Simulation summary

When one impact of a neutral 25 eV Ar atom on rearranged form of amorphous SiO2 with F (incident along the normal, on a line that passes 0.81 Å from F at the top and 1.47 Å from Si 1.3 Å below the top, slab at 0 K) is calculated with r2SCAN molecular dynamics (remark: the total energy wasn't well conserved; one trajectory, not a mean; a learned potential made the glass), the maximum O recoil energy in the slab is 3.64 eV, the maximum Si recoil energy in the slab is 3.84 eV and the maximum F recoil energy in the slab is 7.10 eV.